Simulation summary

formula; space group; case; functional; remark; result
the gas-phase reaction Co(CO)2(NO)(PEt3) → Co(CO)(NO)(PEt3) + CO; -; -; ωB97M(2)//PBE0-D3(BJ); "this method missed its lab check; the functionals disagree widely; far from the other functionals"; bond dissociation enthalpy at 298 K 301.3 kJ/mol
bixbyite In2O3; Ia-3; S_i migration, path: the lowest for long-range travel, charge +2; r²SCAN; "a rival form or path lies close; not checked against measurements"; "migration barrier at a hydrostatic volume change of -1.5% 1.445 eV; migration barrier at a hydrostatic volume change of +1.5% 1.459 eV; migration barrier at -2% biaxial strain in the (001) plane in the most favourable orientation 1.415 eV; migration barrier at +2% biaxial strain in the (001) plane in the most favourable orientation 1.573 eV; migration barrier at -1% strain under uniaxial stress along [110] in the most favourable orientation 1.449 eV; migration barrier at +1% strain under uniaxial stress along [110] in the most favourable orientation 1.395 eV"
amorphous WO3 surface bearing 4.1 OH groups per square nanometer, a model of the native oxide on W metal; -; "reaction AcOH → OAc* + H* (by O-H scission; AcOH = acetic acid), surface cell area 1.46 nm²"; HSE06-D3(BJ)//r2SCAN+rVV10; "not checked against measurements; one patch of a glass that a learned potential made"; reaction energy (from the separated reactants to the adsorbed products) -0.65 eV
the reaction AlF* + H* → Al* + HF* on Al/Rh-terminated RhAl(110); -; -; r2SCAN+rVV10//rev-vdW-DF2; this method puts whole depositions too far uphill; reaction energy (each species adsorbed separately) 2.75 eV
fluorinated monoclinic ZrO2(-111), with 18.0 F per nm²; -; reaction Zr* + F* + CH3OH(g) → Zr(OCH3)* + HF(g) at a top Zr atom (originally bonded to already come out onto the surface, 6.4 Å from its site, and has 6 F), in a rebuilt form of the surface, 1.33 nm² cell; rev-vdW-DF2//r2SCAN+rVV10; "not checked against measurements; includes a rearrangement of the surface; the surface has many rebuilt forms, and lower ones may exist; the surface is metastable, as it has a lower form"; reaction energy of the ligand's uptake 0.46 eV
YRe2; P63/mmc; r2SCAN structure; HSE06 + Boltzmann transport with a constant mean free path; "the same calculation in r2SCAN missed its lab check; the mean Hall coefficient's sign depends on the scattering that is assumed"; "ordinary weak-field Hall coefficient at 295 K (negative if electron-like) (field along a) -2.38 ×10⁻¹⁰ m³/C; ordinary weak-field Hall coefficient at 295 K (negative if electron-like) (field along c) 1.47 ×10⁻¹⁰ m³/C; ordinary weak-field Hall coefficient at 295 K (negative if electron-like) (averaged over directions) -1.10 ×10⁻¹⁰ m³/C"
gaseous F2⁺; -; doublet, cation of: fluorine; ωB97X-D3(BJ); -; "zero-point energy 0.081 eV; harmonic wavenumber 1314 cm-1"
amorphous Ga-Zn oxide (Ga:Zn = 1:2); -; "Ga atom (neighbours O at 1.84, 1.85, 1.88 and 1.95 Å; nearest metal Zn at 2.81 Å; 2.1 Å from the defect) at an O vacancy holding one H (charge 0; as H on metal; the missing O was bonded to 3 Ga; nearest metals Ga at 1.7 Å, Ga at 1.9 Å, Ga at 2.1 Å, Zn at 2.6 Å and Zn at 3.4 Å)"; HSE06 on r2SCAN geometries; "not checked against measurements; a learned potential made the glass; it may ionize in a larger cell; this method's Ga and In couplings were 30 to 70% too small in two measured radicals; the isotropic part lacks core polarization; this form is never the stable one in HSE06"; "isotropic ⁶⁹Ga hyperfine coupling 200 MHz; principal ⁶⁹Ga hyperfine value (smallest in size) 184 MHz; principal ⁶⁹Ga hyperfine value (middle in size) 185 MHz; principal ⁶⁹Ga hyperfine value (largest in size) 230 MHz"